Simulation summary

PBEsol predicts that a neutral Li-on-Sn antisite defect (next to 13 Li and 1 Sn) in Sn<sub>2</sub>Li<sub>7</sub> (space group No. 65) (36-atom cell) has a mean outward relaxation of the nearest neighbours around the defect of 0.072 Å and a largest host-atom relaxation distance of 0.135 Å.
PET-OMat-S (machine-learned potential) predicts that the (11-20) surface of GaAlNAs (space group P3m1) (5.3 Å film) has a surface formation energy of 0.36 J/m^2.